Simulation summary

r2SCAN on HSE06 geometries predicts that Ti substituting for B (Ti_{B}) in cubic BN (charge -1, spin 1, about Td symmetry, nucleus: B with 4 N at 1.53 to 1.57 Å, 5.13 Å from the atom with the most spin, mean of 12 alike) (remark: in a test radical the isotropic part was over 25% off the all-electron value) has a ¹¹B isotropic HFCC of 0.33 MHz and an axial part b of the boron-11 hyperfine tensor (where A∥ = a + 2b) of 0.14 MHz.